First-principles data

rev-vdW-DF2 predicts that the reaction Ru(chd)* + O* → Ru(cyclo[CH2CHCHCHCHCH])* + OH* on Ru(10-11) (chd: 1,3-cyclohexadiene) has a C-H separation at the saddle point for the dissociating bond of 1.49 angstrom, a transition-state H–O distance for the bond being formed of 1.25 angstrom, an imaginary frequency of the transition state (magnitude, rigid slab) of 1389 1/cm, a net Bader charge on the adsorbate in the activated complex of -0.52 e and a ZPE difference between transition state and initial state of -0.12 eV.